Compound  System  Functional  Remark  net Cu atom uptake per ALD cycle at 400 °C [atoms/nm²]
plasma-free ALD of copper onto Cu(111) with sequential [Cu(iPr-amd)]2 and then HCOOH exposures  doses: 10 Pa for 2 s then 100 Pa for 10 s, with 5 s purges, iPr-amd: N,N'-diisopropylacetamidinate  a mean-field microkinetic model on optB88-vdW//rev-vdW-DF2 (worse than guessing on published processes)  this model missed its lab check; the precursor already loosens a ligand as it lands; the model has no sink for the precursor's carbon, so any that stays limits growth; unlimited, CVD-like growth from an endless supply of gas, with solid C favoured  55000
thermal ALD of CuAl2 on Al-terminated θ-CuAl2(001) from Cu(P(CH3)3)(acac), then AlH3(N(CH3)3)  doses: 10 Pa for 2 s then 100 Pa for 10 s, with 5 s purges, acac: acetylacetonate  a mean-field microkinetic model on RPBE//rev-vdW-DF2 (worse than guessing on published processes)  this model missed its lab check; the precursor already loosens a ligand as it lands; the model has no sink for the precursor's carbon, so any that stays limits growth; saturation is unsure, as dense layers rebuild the surface; the cycles deposit an excess of the co-reactant's metal, with solid Al2O3 favoured; the co-reactant alone keeps depositing its own metal  0.00